RhRuZr4 in No. 123; GGA-PBEsol; V/N 18.5 Å3/atom